orthorhombic H1 I6 Zr2 (Amm2); DFT-r2SCAN; ratio of the largest to the intermediate plasma frequency (r2SCAN): 9.2
orthorhombic Br5 Se1 Zr2 (Amm2); DFT-r2SCAN; ratio of the largest to the intermediate plasma frequency (r2SCAN): 10.9